Calculated properties

r2SCAN+rVV10 predicts that tetragonal HfTiGe2SbTe [No. 129] has a volume of 19.9 Å³ per atom.

r2SCAN+rVV10 gives monoclinic SrLaMgFeO6 [No. 11] a formation energy of -2.80 eV per atom.

the study of doping limits (r2SCAN, against HSE06's band edges) gives KGe2N3 [Cmc21] a p-type doping limit above the valence-band top of 0.72 eV, a n-type doping limit below the conduction-band bottom of 0.16 eV and a higher doping limit of 0.72 eV.

r2SCAN predicts that BaCu2GeSe2S2 [P3121] has a bulk modulus of 57 GPa.